DFT results

formula & symmetry & system & theory & remark & result & measured \\
\hline
Pd4SiP & No. 141 & (110) surface plane, 6.0 Å film & r²SCAN & doubtful & electronic DOS in a window of about ±0.2 eV centered on the Fermi energy 0.462 states/eV per atom & - \\
Cd2MgSe3 & No. 12 & (100) surface plane, 11.8 Å film & HSE06 & - & calculated VBM–CBM gap 1.53 eV & - \\
Sc2Cu3Ga & R-3m & - & r²SCAN+D3(BJ)-ATM & - & electronic DOS in a window of about ±0.4 eV centered on the Fermi energy 0.662 states/eV per atom & - \\
Pd2Sr2Ba & No. 36 & - & PET-MAD-S 1.6 (machine-learned potential) & - & frequency of the lowest Γ-point optical mode (negative values denote imaginary frequencies) 34.57 cm-1 & - \\
CoRh4 & No. 166 & (11-20) surface plane, 5.3 Å film & PBEsol & - & electronic DOS in a window of about ±0.2 eV centered on the Fermi energy 1.864 states/eV per atom; spin polarization around the Fermi energy -3.42 %; largest on-site spin moment 1.943 μB & - \\
Ga5Sc7Ge6O30 & No. 1 & - & r²SCAN & - & mass density 4.551 g/cm^3; average distance from each atom to its closest neighbor 1.844 angstrom; a 7.413 angstrom; unit-cell parameter b 7.428 angstrom; cell length c 10.49 angstrom; mean Sc–neighbor distance (6 nearest neighbors) 2.101 angstrom & - \\
PtMn3S8 & No. 166 & 2D slab, 1 layer & HSE06 & - & calculated VBM–CBM gap 0.92 eV & - \\
L12 SnNi3 & - & Na(Ni) center, 1 in 24 & HISS & - & electronic DOS in a window of about ±0.4 eV centered on the Fermi energy 0.283 states/eV per atom & - \\
TiPSe & No. 71 & (001) surface plane, 12.0 Å film & PBEsol & - & surface energy γ 1.53 J m-2 & - \\
ReSc6O12 & No. 148 & (10-11) surface plane, 11.7 Å film & SevenNet-0 (machine-learned potential) & - & surface energy γ 1.16 J m-2 & - \\
RuCu3Al8 & C222 & neutral Cu vacancy (site 3 of 3), 36-atom cell, from the pure elements & SevenNet-0 (machine-learned potential) & doubtful: it relaxed to a cell whose proportions differ from the given one's by over 8% & ΔE_f 0.61 eV & - \\
Ba3PtAs4 & C2/m & Au substituting for Pt, 1 in 5 & PET-OMat-S (machine-learned potential) & - & energy of substitution 0.82 eV & - \\
4H-RuBaO3 & No. 194 & - & r²SCAN & - & a 5.736 angstrom; cell length c 9.478 angstrom & a = 5.729, c = 9.5 Å (4H) \\
Co3Ir4Fe & No. 12 & Ru(Ir) center, 1 in 16 & r²SCAN & doubtful: the cells may be in different spin or electronic states, so their differences needn't come from the stated change & cell length c 7.709 angstrom; relative change in mean atomic volume -0.989 % & - \\
Al3Pt2 & No. 164 & Sn(Al) center (11-fold site), 1 in 27 & r²SCAN+rVV10 & - & energy of substitution 1.37 eV & - \\
Cu2SbTe3 & No. 9 & Cd(Cu) center (site 1 of 2), 1 in 12 & r²SCAN & - & electronic DOS in a window of about ±0.4 eV centered on the Fermi energy 0.455 states/eV per atom & - \\
CdMg3O4 & No. 31 & Sb(Mg) center (site 1 of 2), 1 in 12 & r²SCAN-L & doubtful: it includes the strain energy of another functional's geometry & energy of substitution 5.56 eV & - \\
InSnAuSe3 & No. 63 & (110) surface plane, 11.5 Å film & PBEsol & - & calculated VBM–CBM gap 0.37 eV & - \\
ZnHgS2 & No. 26 & (010) surface plane, 13.8 Å film & HSEsol & - & calculated VBM–CBM gap 1.90 eV & - \\
Ga2InBAs4 & No. 160 & (11-20) surface plane, 3.9 Å film & r²SCAN+D3(BJ) & - & calculated direct band gap 1.917 eV & - \\
AgPt2S3 & No. 164 & - & PBEsol & - & elastic stiffness coefficient c44 16.69 GPa; highest zone-center phonon frequency of the computed cell 358.6 cm-1; Poisson's ratio ν_H in the Hill approximation 0.351; longitudinal wave speed c_L in a polycrystal 3.460 km/s; v_t (polycrystal) 1.658 km/s; Debye temperature derived from elastic moduli 211.9 K & - \\
Co4HfAs2 & No. 136 & - & PBEsol & - & V/N 12.6 Å³ per atom & - \\
MoWSnS6 & No. 8 & - & GLLB-SC & - & calculated VBM–CBM gap 0.89 eV & - \\
ZnSc3Ca3S8 & No. 166 & neutral S(i) center, 60-atom cell & LDA & - & electronic DOS in a window of about ±0.4 eV centered on the Fermi energy 0.253 states/eV per atom & - \\
MgC2 & P42/mnm & - & DD-RSH-CAM & - & calculated largest spacing between adjacent energy levels near the Fermi level 4.896 eV; calculated energy of the lowest unoccupied state relative to the highest occupied state 4.896 eV & - \\
PdSc & - & (110)-oriented film, about 9 Å thick, with Y for the outermost Sc & HSE06 & - & vacuum work function 2.35 eV & - \\
SnSr4O6 & No. 167 & Ga(Sn) center, 1 in 4 & r²SCAN & - & a 9.860 angstrom; cell length c 12.00 angstrom; doped-site bond distance d_avg, averaged over the 6 nearest neighbours 2.047 angstrom; relative change in mean atomic volume -1.058 % & - \\
WTiN2 & No. 156 & neutral V(Ti) center (site 2 of 2), 32-atom cell & rev-vdW-DF2 & - & electronic DOS in a window of about ±0.4 eV centered on the Fermi energy 0.494 states/eV per atom & - \\
Ba2Au6Ge3 & P31m & neutral Au interstitial, 33-atom cell & HSE06 & - & electronic DOS in a window of about ±0.4 eV centered on the Fermi energy 0.319 states/eV per atom & - \\
HgBe3Te2S2 & No. 35 & - & PBEsol & - & V/N 20.5 Å³ per atom & - \\
SnZnNb4C2 & No. 187 & (11-20) surface plane, 4.8 Å film & r²SCAN+D3(BJ) & - & surface energy γ 2.52 J m-2 & - \\
Be2RaP2 & No. 139 & (100) surface plane, 5.6 Å film & r²SCAN+D3(BJ)-ATM & - & calculated direct band gap 0.455 eV & - \\